Computed values

compound; symmetry; case; theory; remark; result
Cu2SeBr; R3m; point defect S_Br, 1 in 7; GGA-PBEsol; -; electronic density of states near the Fermi level (within about 0.4 eV) 0.561 states/eV per atom
1T-HfS2; P-3m1; sheet, 2 layers; PBE+D3(BJ); -; ionization potential (IP) 6.31 eV
ordered BaNCSI0.5Cl0.5; Pm; -; MACE-MPA-0+D3(BJ) (machine-learned potential); -; "transverse acoustic velocity vT in polycrystalline form 1.645 km/s; Debye temperature from elastic constants 186.1 K"
intermetallic RuNi; R-3m; (10-10)-oriented surface, 6.1 Å film; GGA-PBE; -; surface energy γ 2.48 J/m²
Ge2SiN4; R3m; point defect In_Si (6-fold site), 1 in 4; LDA; doubtful: it includes the strain energy of another functional's geometry; substitutional energy 5.75 eV
ordered AgBr0.25Cl0.75; Pm-3m; -; GFN1-xTB (tight binding); -; "VRH shear modulus G 8.52 GPa; VRH-averaged elastic modulus E 24.38 GPa; mixing energy relative to AgBr and AgCl in the Fm-3m structure -0.194 meV/atom; νH 0.430; polycrystalline longitudinal elastic wave velocity vl 3.503 km/s; transverse acoustic velocity vT in polycrystalline form 1.226 km/s"
MgTe3; P-421m; (100) surface, 11.7 Å film; RPBE; doubtful: the cells may differ in a second way, such as a distortion that only some of them made, so their differences needn't come from the stated change; computed min. direct gap 1.100 eV
GeSiC2; P-6m2; neutral C vacancy (next to 3 Si), 36-atom cell, from the pure elements; r2SCAN+rVV10; -; energy of formation 4.41 eV